DFT results

isotropic Eliashberg theory in r2SCAN run on Pt₇Ga (Fm-3m, #225) finished: isotropic Eliashberg Tc = 1.5 K
r2SCAN meta-GGA run on Nb₃Mo₃AlSi (R3, #146) finished: compression modulus = 212 GPa
r2SCAN+U run on NiTa₂O₆ (nickel tantalate) (Pbcn, #60) finished: lowest zone-center optical phonon frequency = 28 cm^-1
r2SCAN+rVV10 run on LiMgTiWO₆ (R3, #146) finished: calculated band-gap energy = 0.00 eV
r2SCAN+U run on PtVO4 (Cmmm) finished: calculated density = 8.29 g cm⁻³, formation energy ΔEcp relative to the most competing phases = 6 meV atom⁻¹
r2SCAN meta-GGA run on Y3Th6N8 (P-31m) finished: volume per atom = 17.4 Å^3/atom
r2SCAN+U run on orthorhombic SrCuO₂ finished: calculated density = 5.33 g cm⁻³, formation energy ΔEcp relative to the most competing phases = -8 meV atom⁻¹ [experiment: density 5.32 g/cm³ (single crystal, X-ray density)]
r2SCAN meta-GGA run on RbSiAsTe (P6₃mc, #186) finished: volume per atom = 32.1 Å^3/atom
r2SCAN meta-GGA run on CdGa₄ON₄ (R3m, #160) finished: ε∞ (r2SCAN) = 5.81
r2SCAN+D4 run on Bi₂As₂O₅S (P-1, #2) finished: compression modulus = 39 GPa
DD-r2SCANH with spin-orbit coupling run on Cs2Ag2Cu2TaVTe8 (P2) finished: calculated band-gap energy = 1.47 eV
r2SCAN meta-GGA run on Li2ScMgSnSb (R3m), temperature: 300, grain: 50 finished: maximum directional lattice thermal conductivity at 300 K from the Boltzmann transport equation with r2SCAN = 11.36 W/mK, κL (avg., isotopically pure, 300 K, r2SCAN-BTE) = 11.16 W/mK, proportion of heat-carrying phonon scattering due to four-phonon interactions in an r2SCAN BTE calculation at 300 K = 13.3 %, phonon MFP at 50% of cumulative κL at 300 K from the Boltzmann transport equation with r2SCAN = 152.9 nm, lattice thermal conductivity along the a axis at 300 K from the Boltzmann transport equation with r2SCAN = 11.36 W/mK, lattice thermal cond. κ_latt ∥ b (T = 300 K, r2SCAN, Boltzmann eq.) = 11.36 W/mK
Boltzmann equation in PET-MAD, on a structure that the potential relaxed and DFT didn't run on CaCo₂O₄ (P2₁/m, #11), temperature: 300 finished: coherence (tunnelling) conductivity normalised to total κL at 300 K (BTE, MLIP force constants) = 1.19 %, four-phonon scattering rate normalized to the total rate for heat-carrying phonons at 300 K (BTE with MLP force constants) = 3.8 %, κ-weighted median phonon MFP (MLIP, BTE, 300 K) = 42.3 nm, 300 K lattice thermal conductivity (LTC) along a from the Peierls–Boltzmann equation using a machine-learned potential = 34.80 W/mK, MLIP-BTE κl ∥ b at 300 K = 32.12 W/mK, MLIP-based BTE lattice thermal conductivity along c at 300 K = 14.40 W/mK
r2SCAN meta-GGA run on HfPtZn₂ (Fm-3m, #225) finished: total magnetic moment per atom = 0.00 Bohr magnetons per atom
r2SCAN+rVV10 run on Ba₂BiO (Fd-3m, #227) finished: formation enthalpy = -1.63 eV per atom
r2SCAN, at 300 K with vibrations run on ZnO (P63mc) finished: vibrationally corrected r²SCAN volume at 300 K = 11.90 Å^3/atom
r2SCAN meta-GGA run on PaOs₃B (Pm-3m, #221), (110) surface finished: E_surf = 2.70 J/m^2
r2SCAN meta-GGA run on Tc₅BeSi₂ (I4/mcm, #140) finished: compression modulus = 276 GPa
r2SCAN meta-GGA run on Ca₂LaBiGe₂O₉ (P2₁/c, #14) finished: calculated minimum direct energy gap = 3.54 eV
r2SCAN meta-GGA run on AgScS2 (R-3m) finished: compression modulus = 78 GPa
r2SCAN+rVV10 run on K₃Ti₃Bi₅Te (P-6m2, #187) (remark: the magnetic order is undecided) finished: maximum magnetic moment on an individual atom = 0.08 Bohr magnetons, saturation magnetization = 0.01 T, Fermi-level spin polarization magnitude = 3 %, min(E_non-FM) − EFM = 0.0 meV per magnetic atom
Meep, on r2SCAN with the gap of HSE06 run on GdScWO₆ (Pna2₁, #33) finished: extinction ratio of the wire grid at 193 nm = 42.3 dB, optical transmission through the wire-grid polarizer (WGP) at 193 nm = 27 %
GGA-PBEsol run on Fe₂Al₂SiB₆ (Cmmm, #65) (remark: the magnetic order is undecided) finished: maximum magnetic moment on an individual atom = 1.00 Bohr magnetons, saturation magnetization = 0.00 T, Fermi-level spin polarization magnitude = 0.00 %, min(E_non-FM) − EFM = -1 meV per magnetic atom
r2SCAN+rVV10 run on BaLaThCu₃Sb₄ (Cc, #9) finished: shear modulus μ = 47 GPa, Young's modulus (Y) = 116 GPa